Simulation summary

| Crystal | Symmetry | System | Functional | Remark | Result |
|---|---|---|---|---|---|
| Eu3SnZnTe5 | R3m | - | GGA-PBEsol | - | E_form -1.06 eV per atom |
| WMn2Ge | P4/mmm | - | rSCAN | - | V/N 12.5 Å³/atom |
| Y₄SnAsS₂ | P2/m | in the Y₄SnSbS₂ lattice | HSE | - | calculated Eg 0.00 eV |
| OsGa₂ | Fddd | - | HSE | - | calculated lowest direct band-gap energy E_dir 1.591 eV |
| Ba₂NiAs₂ | I4/mmm | - | r2SCAN+rVV10 | - | DOS within ~0.2 eV of EF 0.345 states/eV per atom; spin polarisation of the electronic states near the Fermi level -64.85 %; highest spin magnetic moment among all atomic sites 1.049 Bohr magnetons |
| WB2 | R-3m | - | LDA | - | E_form -0.40 eV per atom |
| copper cadmium tin selenide | Pmm2 | - | vdW-DF-C09 | - | DOS within ~0.4 eV of EF 0.185 states/eV per atom |
| Hf4CrC2N3 | I4mm | - | OFR2 | not the ground state; doubtful: the cell isn't fully relaxed | V/N 11.2 Å³/atom |
| SrB2PtO6 | R-3 | -2.4% biaxial strain in the (0001) plane | HSE | - | calculated lowest direct band-gap energy E_dir 4.441 eV; directionally averaged hole effective mass (harmonic mean) 2.236 m₀; strain energy Es 10.62 meV atom⁻¹; mean in-plane normal stress in the tension-positive convention -5.939 GPa |
| In3AlP2Sb2 | P3m1 | +0.5% biaxial strain in the (10-10) plane | LAK | - | strain energy Es 0.252 meV atom⁻¹; mean in-plane normal stress in the tension-positive convention 0.449 GPa |
| LiHfRhPb | F4̄3m | - | optB88-vdW | without LO-TO splitting | highest Γ-point phonon frequency 351 cm-1 |
| RuPt | P4/mmm | [001], [100] shear strain component = +3.38% | r²SCAN | - | DOS within ~0.2 eV of EF 1.340 states/eV per atom; average Fermi velocity 4.829 10⁵ m/s; strain energy Es 11.18 meV atom⁻¹; stress in shear 7.164 GPa |